Calculated properties

Within HSE06, a fluorine-on-oxygen substitution in ZnInGaO4 (R3m) (ordered approximation, O position with 1 Ga + 3 Zn in the first coordination shell, net defect charge +1) (remark: its small supercell probably lowers the symmetry) is found to have a distance from F to Zn (the 2 nearest Zn) of 2.11 Å, a stretching force constant between F and Zn (the 2 nearest Zn) of 1.7 eV/Å², a distance from F to Zn (the 3rd nearest Zn) of 2.11 Å, a stretching force constant between F and Zn (the 3rd nearest Zn) of 1.5 eV/Å², a distance from F to Ga (the nearest Ga) of 2.41 Å and a stretching force constant between F and Ga (the nearest Ga) of -1.5 eV/Å².